Calculated properties

Within transition-state theory on HSE06-D3(BJ)//r2SCAN+rVV10, the ligand transfer F* + SiBr4 → Br* + SiFBr3, which hands Br to a top Zr atom (originally bonded to 6 F) on (-111) surface of β-ZrF4 (cell area 1.80 nm²) (remark: r2SCAN+rVV10 missed its lab check on barriers) is found to have a log10 r (r in s⁻¹ per free site) from the gas phase at 1 Torr, 150 °C of -5.5, a log10 r (r in s⁻¹ per free site) from the gas phase at 1 Torr, 250 °C of -4.5, a log10 r (r in s⁻¹ per free site) from the gas phase at 1 Torr, 350 °C of -3.8, a log10 of the rate coefficient in s⁻¹ for crossing the activation barrier from the adsorbed state, 150 °C of -0.6, a log10 of the rate coefficient in s⁻¹ for crossing the activation barrier from the adsorbed state, 250 °C of 1.7 and a log10 of the rate coefficient in s⁻¹ for crossing the activation barrier from the adsorbed state, 350 °C of 3.2. Within HSE06 on r2SCAN geometries, a Zn atom (with a share of the trapped electrons; neighbours O at 1.89 and 1.95 Å; nearest metal Zn at 2.56 Å; 1.77 Å from the defect) at an O vacancy with one H 3.7 Å away (charge -1; as H on metal; the missing O was bonded to 1 In and 2 Zn; the metals nearest to the vacant site are In at 1.7 Å, Zn at 1.8 Å, Zn at 1.9 Å, Zn at 2.5 Å and Zn at 3.2 Å) in low-density amorphous InGaZnO4 (5.24 g/cm³) (remark: such values missed their lab check; a learned potential made the glass; metals trap two of the electrons, and in HSE06 such forms are almost never as stable as charge +1) is found to have a C_Q(⁶⁷Zn) of 47.5 MHz and a ηQ of 0.36. Within HSE06, Ti on Hf's site next to interstitial O in HfO2 (Pca21) (charge -1, spin 1/2, about C1 symmetry, nucleus: Hf with 8 O at 2.08 to 2.46 Å, 2.09 Å from the atom with the most spin) (remark: this charge is never the stable one; the electron may be partly the host's own) is found to have a N↑ − N↓ in the atom's Voronoi cell of -0.013 electrons, a local s-channel spin population (PAW-sphere projection) of -0.001 electrons, a spin-up minus spin-down p occupation in the atom's PAW sphere of -0.001 electrons and a d-orbital spin population in the atom's PAW sphere of -0.012 electrons. Within harmonic transition-state theory on RPBE//rev-vdW-DF2, the reaction Ir(MeCp)(cod)* → Ir(cyclo[C(CH2)CHCHCHCH])(cod)* + H* on Ir(111) precovered with 3.7 NH per nm² (1.61 nm² cell, cod: 1,5-cyclooctadiene) (remark: the layer has a lower arrangement that the search missed; the search may have missed a lower arrangement of the layer; any barrier to entering the layer is left out; may be too fast, as any rise to the separated fragments isn't counted) is found to have a log10(sr) at 300 °C, with sr the reactive sticking coefficient without blocking by the layer of -22.3. Within HSE06, a near-interface Si dangling bond with one Ge and two Si back-bonds at SiO2-covered Si0.5Ge0.5(001) strained to Si (0.8 Å into the Si0.5Ge0.5 from interface 2, total charge 0, reaction: Si• + H2 → Si-H + H) (remark: one path at one site in one model; this method missed its lab check) is found to have an asymptotic reaction energy (separated reactants to separated products) of 1.16 eV. SnCl2 + SiF4 → SnClF + SiClF3 (gas-phase ligand exchange) was studied in ωB97M-V//ωB97X-D3(BJ) (remark: not checked against measurements), where its enthalpy change at 298 K from the separated reactants to the singlet activated complex of step 1 of 2 equals 47.4 kJ mol⁻¹. Within r2SCAN, an O atom (bonded to 3 Ga and 1 Zn; 3.61 Å from the defect) at an O vacancy with one H 2.9 Å away (charge -1; as H on metal; the missing O was bonded to 1 In and 2 Ga; the metals nearest to the vacant site are Ga at 1.4 Å, Ga at 1.6 Å, In at 2.2 Å, Ga at 2.8 Å and Ga at 3.5 Å) in amorphous InGaZnO_x (In/Ga/Zn molar ratio 2/3/1) (remark: not checked against measurements; a learned potential made the glass; metals trap two of the electrons, and in HSE06 such forms are almost never as stable as charge +1; without the cell's charged background, about 0.2 eV higher per unit of positive charge; with the core hole its sign may differ) is found to have a ΔEB(O 1s, initial state) with respect to the pristine-film O average of 0.30 eV and an O 1s binding energy shift in the initial-state approximation, relative to the same atom without the defect of -0.09 eV. Within r2SCAN, an O atom (neighbours Ga at 1.97 Å (which has 6 O), In at 2.09 Å (4 O), In at 2.09 Å (5 O); 3.55 Å from the defect) at an O vacancy holding one H (charge -1; as H on metal; the missing O was bonded to 1 In, 1 Ga and 2 Zn; nearest metals Ga at 1.7 Å, Zn at 1.9 Å, Zn at 1.9 Å, In at 2.6 Å and Ga at 3.2 Å) in amorphous In-Ga-Zn oxide (In:Ga:Zn = 4:2:3) (remark: not checked against measurements; a learned potential made the glass; metals trap two of the electrons, and in HSE06 such forms are almost never as stable as charge +1; without the cell's charged background, about 0.2 eV higher per unit of positive charge; with the core hole its sign may differ) is found to have a ΔEB(O 1s, initial state) with respect to the pristine-film O average of -0.31 eV and an O 1s binding energy shift in the initial-state approximation, relative to the same atom without the defect of -0.33 eV. Within PBEsol, chlorine grain boundary diffusion in fcc copper at the Σ9 (114)[1-10] symmetric tilt GB (remark: the same calculation in r2SCAN missed its lab check) is found to have a solute segregation energy from the preferred site in bulk copper (negative for binding) of -0.49 eV. a 5-atom Co cluster on bare monoclinic ZrO2(-111) (lowest form found, unreacted with the surface) was studied in rev-vdW-DF2 (remark: the same calculation in r2SCAN+rVV10 missed its lab check; rests on an intact structure that is metastable against reacting with the surface), where its cluster binding energy per atom vs. separated adatoms on the surface (positive = bound) equals 1.62 eV and its adatom detachment energy (one atom, final state an isolated adatom) equals 2.17 eV. Within r2SCAN ΔSCF, an In atom (neighbours O at 2.08, 2.12, 2.15 and 2.15 Å; H at 1.85 Å; nearest metal Zn at 3.13 Å; 1.85 Å from the defect) at an O vacancy holding two H (charge 0; as two H on metals; the missing O was bonded to 2 In and 2 Zn; nearest metals Zn at 2.1 Å, In at 2.3 Å, In at 2.5 Å, In at 3.0 Å and Zn at 3.3 Å) in amorphous In-Zn oxide (In:Zn = 2:1) (remark: not checked against measurements; a learned potential made the glass; includes a lasting rearrangement of the glass) is found to have an In 3d core-level binding energy shift relative to the In average in the defect-free film of 0.01 eV. lithium and tantalum co-doped GaN, hexagonal BN-like polymorph with planarity enforced, 8.33% and 8.33% of cation sites respectively (stress-free, Ga40Li4Ta4N48 SQS supercell, one configuration) was studied in r2SCAN (remark: not checked against measurements), where its unit-cell parameter a equals 3.335 Å and its unit-cell dimension along the c axis equals 4.688 Å. An O atom (bonded to 2 In and 2 Zn at 1.92 to 2.28 Å) in amorphous InZnO_x (In/Zn = 1/3) (sample 6, generated by quenching, no defect introduced) was studied in r2SCAN with semicore states (remark: such values missed their lab check; a learned potential made the glass), where its ¹⁷O C_Q equals -2.46 MHz. A surface Ti atom (bonded to 5 O, and to F of the adsorbate; 1.6 Å below the adsorbate-free surface's top heavy atom; one of 3 alike) beside intact adsorbed HfF4 on anatase TiO2(001) hydroxylated to 4.7 terminal OH groups/nm² (adsorbate coverage of 0.78 per nm²) was studied in HSE06 ΔSCF on r2SCAN+rVV10 geometries (remark: its lab check passed, but had no case like this; the real surface's full reconstruction is left out; less sure for a transition metal in a compound), where its Ti 2p3/2 relative binding energy (substrate line set to zero) equals 0.02 eV. polar o-HfO2 with 12.5% of the cations replaced by La and 3.12% of the O sites left vacant as compensation ((001) film, εxx = εyy = +2%, single SQS cell (Hf28La4O62)) was studied in r2SCAN+rVV10 (remark: not checked against measurements; the polar phase is strongly distorted), where its unit-cell parameter a equals 5.374 Å, its unit-cell parameter b equals 5.196 Å and its unit-cell dimension along the c axis equals 5.081 Å. Within r2SCAN, interstitial Zn in cubic AlAs (in the lowest-energy configuration along its migration path) (remark: not checked against measurements) is found to have a triply degenerate eigenvalue of the elastic dipole tensor (q = +2, EF = Ev, > 0 for dilatation of the crystal) of 6.0 eV. Within r2SCAN with HSE06 band edges, interstitial Pd in MgAl2O4 spinel (Fd-3m) (remark: a further charge may be stable; a lower state may be missing) is found to have a lowest stable charge state of -2 e. Pt on Si's site next to interstitial Na in diamond cubic Si (Fd-3m) (charge 0, spin 1/2, about C1 symmetry, nucleus: Pt with 4 Si at 2.32 to 2.38 Å and 1 Na at 2.67 Å, part of the defect and with the most spin) was studied in PBEsol on HSE06 geometries (remark: transition-metal guests' couplings missed their lab check; the ground state is unsure; much of the isotropic part may be the PAW potential's error; the orbital term is left out, and may be large), where its isotropic hfcc for ¹⁹⁵Pt equals -82.0 MHz. Within r2SCAN, missing oxygen atom in amorphous In-Ga-Zn oxide with In, Ga and Zn in the atomic ratio 1:1:2 (model 4 (162 atoms/cell)) (remark: a learned potential made the glass; not checked against measurements; the RPA puts such levels lower in energy) is found to have a (+2/0) charge transition level below the conduction band minimum, between the most stable site of each charge state of -0.18 eV. Within HSE06 on r2SCAN geometries, heavily bismuth-doped AlN (P63mc, 2.78% of the nitrogen replaced, 1.3×10²¹ dopant atoms/cm³) (periodically repeated neutral dopants, lattice constants fixed at the undoped r2SCAN values, no SOC) (remark: not checked against measurements; other states lie between the host-like edges) is found to have a computed doped-supercell band gap (filled to empty bands, sampled k-points) of 3.125 eV. A Zn atom (bonded to 4 O at 1.91 to 2.25 Å) in amorphous InZnO_x (In/Zn = 1/1) (sample 5, generated by quenching, no defect introduced) was studied in r2SCAN with semicore states (remark: such values missed their lab check; a learned potential made the glass), where its C_Q(⁶⁷Zn) equals 38.4 MHz. a single Co interstitial in H-free a-SiOC containing 9% C (EF at midgap) was studied in r2SCAN (remark: not checked against measurements; the glass is a bond-switching model), where its energetically favoured charge state equals 0.00 e. Within LDA, layered hexagonal (held flat) AlN with Li on 4.17% of the cation sites and Ta on 4.17% of the cation sites (stress-free, one quasi-random Al44Li2Ta2N48 cell) (remark: not checked against measurements) is found to have a unit-cell parameter a of 3.293 Å and a unit-cell dimension along the c axis of 4.130 Å. Si–N bond cleavage in the silicon nitride cluster model Si(NH2)2(OH)-NH2 by F⁻ with NH4⁺ in aqueous solution (3 extra explicit H2O, [preassociated etchant] = 1 M, associative mechanism) was studied in ωB97M-V/SMD//B3LYP-D4 (remark: this method missed its lab check; ωB97M-V's Si-N barriers are far below those from measured etch rates), where its effective activation Gibbs energy at 25 °C (maximum rise above the lowest preceding minimum, reactants included) equals 30.2 kJ mol⁻¹ and its log₁₀(k_TST/s⁻¹) per bond (25 °C, [preassociated etchant] = 1 M) equals 7.5. Sc replacing Ge in tetragonal GeO2 (global-minimum configuration found for each charge state) was studied in DD-r2SCAN (remark: not checked against measurements), where its min eig(Pij), elastic dipole tensor, q = -1, EF − E_VBM = 0 (positive for expansion) equals 9.7 eV, its intermediate principal double-force moment of the defect (elastic dipole, positive = expansive), charge -1, Fermi level at the top of the valence band equals 19.5 eV and its maximum eigenvalue of the elastic dipole tensor Pij for q = -1 and EF = E_VBM (positive = expansive) equals 19.9 eV. Within DD-PBE0 on HSE06 geometries, a Ge–Li defect pair (Ge_Si–Li_i) in α-quartz SiO2 (charge 0, spin 1/2, about C1 symmetry, nucleus: Ge with 4 O at 1.78 to 2.01 Å, part of the defect and with the most spin) (remark: this charge is never the stable one; the isotropic part lacks core polarization) is found to have a ⁷³Ge isotropic HF parameter a of -842 MHz and a ⁷³Ge anisotropic hf coupling A_aniso (A∥ = A_iso + 2A_aniso) of -14.5 MHz. A Zn atom (bonded to 4 O at 1.91 to 1.99 Å) in amorphous GaZnO_x (Ga/Zn = 1/1) (sample 7, generated by quenching, no defect introduced) was studied in LAK on r2SCAN geometries (remark: such values missed their lab check; a learned potential made the glass), where its C_Q(⁶⁷Zn) equals 19.5 MHz. Within HSE06 ΔSCF on r2SCAN geometries, a N–vacancy defect pair (N_O–Vac_O) in alpha-SnO (charge +1, atom: Sn with 1 N at 2.15 Å and 2 O at 2.15 to 2.21 Å, 2.2 Å from the defect) (remark: such values missed their lab check, which had only other elements) is found to have a binding-energy shift of the Sn 3d photoemission peak from its position in the defect-free material of -0.06 eV. An O atom (bonded to 4 In; 2.64 Å from the defect) at interstitial H (charge +1; as a hydroxyl; nearest metals In at 2.6 Å, In at 2.6 Å, In at 2.6 Å, In at 2.7 Å and In at 2.8 Å) in amorphous In2O3 (a-In2O3) was studied in r2SCAN (remark: such values missed their lab check; a learned potential made the glass; the sign means little, as η is near 1), where its ¹⁷O C_Q equals -2.05 MHz and its ηQ equals 0.98. isolated Au_ad on Ag(111) (biaxial tension, ε = 1.5%) was studied in transition-state theory on r2SCAN+rVV10 (remark: not checked against measurements), where its hopping rate per path in the easiest direction at 25 °C equals 4.3e+10 s⁻¹. Within r2SCAN, a P–O defect pair (P_Ge–O_i) in zinc-blende Si0.5Ge0.5 (an ordered alloy, charge +1, Cs symmetry, local vibrational mode: the 5th highest of 7) is found to have an ω_harm of 430 1/cm and a harmonic frequency with one ²⁸Si atom 1.60 Å from the defect's O replaced by ³⁰Si of 426 1/cm. The etch step (*Ge)2(*GeH)Ge(OH) + HCl(g) → (*Ge)2GeCl(OH) + *GeH2 (HCl breaking the Ge-Ge dimer bond) on OH/H-terminated Ge(100)-(2×1) (one of each per dimer, all OH on one side of the row) (the Ge atom with initial neighbours O 1.80 Å, Ge 2.44 Å, Ge 2.45 Å, Ge 2.51 Å, cleaving its 2.51 Å bond, 1.28 nm² slab cell) was studied in r2SCAN+rVV10 (remark: a proton is already shared or passed in the adsorbed state), where its vibrational zero-point correction to ΔE‡ with respect to the pre-reaction adsorption complex equals -0.15 eV and its ΔZPE_ads (before reaction) equals 0.13 eV.